DFT results

When a sheet of MoSe2 is calculated with SCAN, the IP is 5.5 eV.
We ran GGA-PBE on a cubic PdSe2(010) slab (slab thickness = 9.4 Å) and found that its average nearest-neighbour interatomic distance is 2.475 angstrom, its film thickness (nucleus to nucleus) is 7.869 angstrom and its shortest interatomic distance is 2.402 angstrom.
We ran GGA-PBE on a sheet of TaWS4 and found that its work function is 5.8 eV.
We ran PBE+D3(BJ) on trigonal ordered Hf0.5Zr0.5STe (P3m1) and found that its unit cell dimension a is 3.759 angstrom and its c lattice constant is 12.44 angstrom.
We ran GGA-PBEsol on LaSc2GaO6 (R3) and found that its compression modulus is 164 GPa.
We ran HSE06+D3(BJ) on a N-for-O substitution (next to 1 Ga and 3 Mg) in rhombohedral AlGaMgO4 (aluminum gallium magnesium oxide) (R3m) (25% N doping) and found that its calculated width of the largest electronic gap close to E_F is 1.133 eV, its calculated energy of the lowest unoccupied state relative to the highest occupied state is 0.000 eV, its total magnetic moment per cell is 1 μ_B and its max. atomic spin moment m_s is 0.718 μ_B.
When the (100) face of monoclinic Cd2ZnS3 (cadmium zinc sulfide) (C2) (slab thickness = 12.0 Å) is calculated with GGA-PBEsol, the electron affinity χ is 4.3 eV.
When a cubic intermetallic TiCo(110) slab (Pm-3m) (slab thickness = 16.6 Å) is calculated with GGA-PBEsol, the work function is 4.2 eV.
When the (11-20) face of rhombohedral AgCoO2 (silver cobalt oxide) (R-3m) (slab thickness = 7.1 Å) is calculated with r²SCAN, the surface energy is 1.7 J m-2.
We ran GGA-PBE on a trigonal ordered GaAs0.5Sb0.5(11-20) slab (P3m1) (slab thickness = 6.3 Å) and found that its surface energy is 0.4 J m-2.
We ran GGA-PBEsol on monoclinic La2YScO6 (lanthanum yttrium scandium oxide) (Pm) (remark: doubtful: it includes the strain energy of another functional's geometry) and found that its ΔH_mix relative to LaYO3 (P21/m) and LaScO3 (P21/m) is 42.70 meV atom⁻¹.
When a Cl-for-S substitution (site 2 of 2) in trigonal Zn3SSeTe (P3m1) (substitution level 1/6) is calculated with r²SCAN, the unit cell dimension a is 4.096 angstrom, the c lattice constant is 19.89 angstrom, the average nearest-neighbor distance at the 4-coordinate dopant site is 2.669 angstrom and the relative change in mean atomic volume is 2.360 %.